Computed values

Task: estimate the HSE06 result for Zn/W co-substituted wurtzite GaN with cation-site fractions of 25% Zn and 8.33% W (stress-free, one quasi-random Ga32Zn12W4N48 cell) (remark: this method missed its lab check).
Answer: calculated band gap (counting any defect levels) 1.39 eV

Task: estimate the HSE06 on r2SCAN geometries result for an In atom (bonded to 6 O; 2.56 Å from the defect) at interstitial H (charge +1; as a hydroxyl; nearest metals In at 2.3 Å, In at 2.6 Å, Zn at 2.6 Å, In at 2.6 Å and In at 2.8 Å) in amorphous oxide with a metal composition of In:Ga:Zn = 4:1:1 (remark: such values missed their lab check, which had only other elements; a learned potential made the glass).
Answer: quadrupole coupling C_Q of ¹¹⁵In -160 MHz

Q: What does HSE06 give for V_O+SH near the interface of amorphous Al2O3 on amorphous InGaZnO4 (0.6 Å into the amorphous Al2O3 from interface 1) (remark: one site in one model; the glass itself may hold the carrier; the passivant doesn't stay bonded at the defect; includes a wider rearrangement of the stack; this method missed its lab check)?
A: The transition level above valence band of amorphous InGaZnO4 (+3/+1) is 1.73 eV.

Task: estimate the harmonic transition-state theory on optB88-vdW//rev-vdW-DF2 result for the elementary step CH2C(C)N* + * → CH2CC* + N* on Al3Ta(110) with Al termination (remark: the same calculation in rev-vdW-DF2 missed its lab check on barriers).
Answer: log10 of the forward rate constant in s⁻¹ (200 °C) 0.5, log10 of the forward rate constant in s⁻¹ (300 °C) 2.8, log10 of the forward rate constant in s⁻¹ (400 °C) 4.5 and log10 of the backward rate constant in s⁻¹ (300 °C, per site at unit coverages) 5.7

Task: estimate the r²SCAN result for the bcc W(110)/C40 NbSi2(0001) interface (listed from the bottom up, matched at 11:4 surface cells, strained by up to 2.1%, each crystal's close-packed rows turned from the last one's by 11°) (remark: this method missed its lab check; an idealized interface).
Answer: work of adhesion (between the lower W and the upper NbSi2) 4.47 J/m²

Task: estimate the detailed balance with unit sticking on optB88-vdW//rev-vdW-DF2 result for POF3 adsorbed on the Co (0001) facet (remark: the same calculation in rev-vdW-DF2 missed its lab check on binding energies; some starts fell apart, so it may be short-lived).
Answer: log10 of the desorption rate constant in s⁻¹ (200 °C) 11.8, log10 of the desorption rate constant in s⁻¹ (300 °C) 12.4 and log10 of the desorption rate constant in s⁻¹ (400 °C) 12.7

Task: estimate the r²SCAN result for N on O's site in amorphous InGaZnO4 (cooled at 270 K/ps) (at an O site originally bonded to Ga at 1.84 Å, Zn at 2.05 Å, In at 2.14 Å, Zn at 2.18 Å) (remark: a learned potential made the glass; not checked against measurements, and a related check on crystals missed; one site in one model).
Answer: transition level above valence band (+1/-1) 0.17 eV

Q: What does scalar-relativistic CCSD(T) give for the isolated neutral Li–Cd diatomic system (lowest electronic state found, head-on collision, by centre-of-mass energy) (remark: not checked against measurements)?
A: The distance of closest approach (at 1 eV) is 2.045 Å, the distance of closest approach (at 3 eV) is 1.712 Å, the distance of closest approach (at 10 eV) is 1.317 Å, the distance of closest approach (at 30 eV) is 1.017 Å, the distance of closest approach (at 100 eV) is 0.741 Å and the distance of closest approach (at 300 eV) is 0.513 Å.

Q: What does r²SCAN give for an O atom (bonded to 1 In, 1 Ga and 1 Zn; 3.88 Å from the defect) at interstitial H (charge -1; as a hydroxyl; nearest metals In at 2.5 Å, In at 2.7 Å, Zn at 2.7 Å, In at 2.8 Å and Ga at 3.0 Å) in amorphous oxide with a metal composition of In:Ga:Zn = 2:1:1 (remark: not checked against measurements; a learned potential made the glass; metals trap two of the electrons, and in HSE06 such forms are almost never as stable as charge +1; includes a lasting rearrangement of the glass; without the cell's charged background, about 0.2 eV higher per unit of positive charge; with the core hole its sign may differ)?
A: The initial-state O 1s binding-energy shift (relative to its element's mean in the defect-free film) is 0.33 eV and the initial-state O 1s binding-energy shift (relative to the same atom without the defect) is -0.06 eV.

Task: estimate the RPBE on rescaled r2SCAN geometries result for a free-standing (010) slab, 0.31 nm thick, of rhodium silicide [Pnma, No. 62] (2 atomic layers, 300 K, current along [100]) (remark: not checked against measurements; very sensitive to the Fermi level).
Answer: ballistic conductance per width 1.57 G₀/nm, ballistic conductance per cross-sectional area 0.389 ×10¹⁵ S/m², ratio to the bulk's ballistic conductance per area 3.36 and ratio to the bulk's conductivity (at the same constant relaxation time) 7.16

Q: What does ωB97M(2)//PBE0-D3(BJ) give for the gas-phase reaction [Ta(NH2)5]2 → 2 Ta(NH2)5 (remark: not checked against measurements)?
A: The dissociation enthalpy at 298 K is 146.7 kJ/mol.

Q: What does r²SCAN give for a dangling bond of C3≡Si• type near the SiO2 interface with both polar faces of 4H-SiC (model 2) (0.8 Å into the 4H-SiC from interface 1, the Si face, (0001), of 4H-SiC against SiO2, Fermi level at the VBM of 4H-SiC, against H2 molecules) (remark: one site in one model; not checked against measurements)?
A: The formation energy from the H-passivated site (charge +1) is 0.17 eV, the formation energy from the H-passivated site (charge 0) is 1.44 eV and the formation energy from the H-passivated site (charge -1) is 3.96 eV.

Q: What does RPBE on r2SCAN geometries give for Ta-site P in amorphous Ta2N (mean over sites) (remark: not checked against measurements; a learned potential made the glass; only 2 sites gave a value; sites were chosen for an easy hop of the host's atom)?
A: The barrier to hop into a neighbouring Ta vacancy is 0.64 eV.

Task: estimate the r2SCAN+rVV10 result for an F atom (bonded to Mo; F-Mo 1.86 Å) of intact adsorbed MoF6 on bare Cu(111) (coverage 1.14 per nm²).
Answer: height above the adsorbate-free surface's top heavy atom 4.5 Å

Q: What does CCSD(T)//ωB97X-D3(BJ) give for gaseous CF3CH2I (name: 1,1,1-trifluoro-2-iodoethane)?
A: The vertical ionization energy is 9.90 eV and the adiabatic ionization energy is 9.80 eV.

Q: What does scalar-relativistic r2SCAN give for the isolated neutral C–Ca diatomic system (lowest electronic state found, head-on collision, by centre-of-mass energy) (remark: not checked against measurements)?
A: The distance of closest approach (at 1 eV) is 1.501 Å, the distance of closest approach (at 3 eV) is 1.363 Å, the distance of closest approach (at 10 eV) is 1.146 Å, the distance of closest approach (at 30 eV) is 0.941 Å, the distance of closest approach (at 100 eV) is 0.727 Å and the distance of closest approach (at 300 eV) is 0.521 Å.

Q: What does GGA-PBEsol give for P on Si's site next to a vacancy of Si in fluorite-type CoSi2 [Fm-3m] (in the lowest form on its migration path) (remark: not checked against measurements)?
A: The relaxation volume is -6.6 Å³.

Q: What does r2SCAN+rVV10 give for the band of the bend of OH bonded to two Al (the highest in wavenumber of 3 such; 6 modes per cell) at the reacting site before the step O-H* + HfCl4 → O-HfCl3* + HCl on hydroxylated α-Al2O3(0001) slab bearing 15.3 bridging OH per square nanometer of surface (1.4 nm² cell) (remark: such values missed their lab check in r2SCAN+rVV10)?
A: The harmonic wavenumber of the band's lowest mode is 887 cm-1, the harmonic wavenumber of the band's highest mode is 971 cm-1, the harmonic wavenumber (as seen by a field normal to the surface) is 934 cm-1 and the harmonic wavenumber (as seen by a field parallel to the surface) is 921 cm-1.

Task: estimate the r2SCAN + spin-orbit coupling + Boltzmann transport with a constant mean free path result for BaIrIn2 intermetallic [Cmcm, No. 63] (r2SCAN structure, axes a < c < b) (remark: the same calculation in r2SCAN missed its lab check; so anisotropic that a polycrystal's value can lie far from the mean).
Answer: apparent carrier density from the size of the mean Hall coefficient at 295 K 3.02 ×10²² cm⁻³ and Hall mobility at 295 K per nm of mean free path 0.900 cm²/(V s)

Task: estimate the rev-vdW-DF2 result for B2H6 adsorbed on Ru(0001), with a quarter layer of O in hcp hollows (2×2) (coverage 0.99 per nm², intact) (remark: at best metastable, as a reacted form is lower in r2SCAN+rVV10).
Answer: shortest bond from adsorbate H to surface Ru 1.79 Å

Q: What does LC-ωPBE-D3(BJ)/SMD//B3LYP-D4 give for Si–N bond scission by aqueous HF in the presence of H3O⁺ for the SiH2(NH2)–NHSiH3 cluster model of H-rich SiN_x or polysilazane (3 further explicit waters, etchant at 1 mol/L, its parts already together, associative path) (remark: this method missed its lab check; probably overstates the barrier, as another protonated group would leave first; ωB97M-V's Si-N barriers are far below those from measured etch rates)?
A: The Gibbs energy barrier at 25 °C (largest rise from the reactants or any minimum reached first) is 22.7 kJ/mol and the log10 of the Eyring rate per bond in s⁻¹ (25 °C, 1 mol/L of preassociated etchant) is 8.8.

Task: estimate the transition-state theory on rev-vdW-DF2//r2SCAN+rVV10 result for tricarbonyl(trimethylenemethane)ruthenium adsorbed on a full inhibitor layer of benzenethiol (bound by PhSH → C6H5S* + ½ H2; 2.8 per nm²) on clean TiN (100) facet (1.78 nm² cell, gas at 10 Pa) (remark: not checked against measurements; its electronic state is in doubt; with estimated vibrations).
Answer: log10 of the equilibrium fractional coverage by the intact molecule, ignoring reactions (250 °C) -10.2

Task: estimate the transition-state theory on rev-vdW-DF2//r2SCAN+rVV10 result for Si2H6 adsorbed on Si(100)-(2×1):H with one H per dimer atom (1.18 nm² cell) (remark: not checked against measurements).
Answer: log10 of the rate constant of molecular desorption in s⁻¹ (150 °C) 12.6

Task: estimate the r²SCAN result for the deformation-type (intrinsic) stacking fault on (111) in a random fcc Cu0.917Ge0.083 alloy (without segregation) (remark: this method missed its lab check).
Answer: fault energy -7.5 mJ/m²